Calculated properties

HISS run on α-quartz silica, nearest-neighbor P_Si–Sn_Si pair, μ_tot(q = 0) = 1 μB, μ_tot(q = -1) = 0 μB, q = -1 in a metastable atomic configuration finished: total mass-weighted distortion ΔQ (0/-1) = 4.68 amu^½ Å, maximum atomic displacement between charge states 0 and -1 = 0.54 Å